Computed values

compound  symmetry  method  remark  maximum zone-center phonon frequency (no LO-TO splitting) [cm-1]
SrMg4Ag5  P4/mmm  r2SCAN  without LO-TO splitting  261
Co3PdGe4  C2/m  SevenNet-0 (machine-learned potential)  without LO-TO splitting  254